- monoclinic ZrO2, C_{i} defect, total magnetization (μB): 1 for q = +1, 0 for q = 0: HISS (remark: one charge is never the lowest (negative U); the host also self-traps holes; such barriers missed their lab check, and real ones can be far lower) Marcus hole-capture barrier, q = 0 1.30 eV
- HfZrO4 [Pc], N_{i} defect, total magnetization (μB): 0 for q = -1, 1 for q = -2: r2SCAN (remark: one charge is never the lowest (negative U); from an extrapolated curve; such barriers missed their lab check, and real ones can be far lower) Marcus electron-capture barrier, q = -1 0.22 eV